formula  theory  result
Ga3InSb4 under −2% strain  VASP (mBJ)  bimolecular recombination coefficient B 0.545 10⁻¹⁰ cm³/s; log10(direct Auger coefficient Cp) -26.87 cm⁶/s; lower of the Γ–X and Γ–L valley separations 0.225 eV
In4As3Sb at −2% strain  VASP (mBJ)  bimolecular recombination coefficient B 0.160 10⁻¹⁰ cm³/s; log₁₀ C_eeh (direct) -25.78 cm⁶/s; lower of the Γ–X and Γ–L valley separations 0.783 eV
Ga2In2As3Sb under −2% strain  VASP (mBJ)  bimolecular recombination coefficient B 0.278 10⁻¹⁰ cm³/s; log₁₀ C_eeh (direct) -27.50 cm⁶/s; lower of the Γ–X and Γ–L valley separations 0.421 eV
Ga3InAs4 under +1.8% strain  golden rule on k·p from HSE with spin-orbit coupling, exact exchange interpolated by composition  bimolecular recombination coefficient B 1.29 10⁻¹⁰ cm³/s
GaIn3As4 at −1.15% strain  golden rule on k·p from HSE with spin-orbit coupling, exact exchange interpolated by composition  bimolecular recombination coefficient B 0.704 10⁻¹⁰ cm³/s
GaSb under +0.3% strain  golden rule on k·p from HSE with spin-orbit coupling, exact exchange interpolated by composition  bimolecular recombination coefficient B 1.80 10⁻¹⁰ cm³/s
GaIn3Sb4 under −0.7% strain  VASP (mBJ)  bimolecular recombination coefficient B 0.220 10⁻¹⁰ cm³/s; log10(direct Auger coefficient Cp) -26.20 cm⁶/s; lower of the Γ–X and Γ–L valley separations 0.290 eV
In2AsP under −1% strain  golden rule on k·p from HSE with spin-orbit coupling, exact exchange interpolated by composition  bimolecular recombination coefficient B 0.822 10⁻¹⁰ cm³/s